DFT results

| compound | system | method | remark | result |
|---|---|---|---|---|
| α-cristobalite SiO2(101) with 4.9 F per nm² | etch step (*O)3SiF + H2O(g) → (*O)2SiF(OH) + *OH (H2O breaking the Si-O back bond), 1.63 nm² cell | rev-vdW-DF2//r2SCAN+rVV10 | r2SCAN+rVV10 missed its lab check on barriers | E_act (adsorbed reactants → TS) 1.20 eV; ETS (relative to separated reactants) 0.92 eV; Ea,rev 0.50 eV; overall activation energy (maximum energy increase from any state to any subsequent state) 1.20 eV |
| p(2×2) asymmetric-dimer structure of clean Si(100) | reaction SiH3Cl → SiH3* + Cl*, lateral cell area: 1.18 nm² | optB88-vdW//r2SCAN+rVV10 | r2SCAN+rVV10 missed its lab check on barriers; a lower path may exist | surface reaction barrier starting from the adsorbed state 0.24 eV; apparent activation energy relative to the separated reactants -0.30 eV |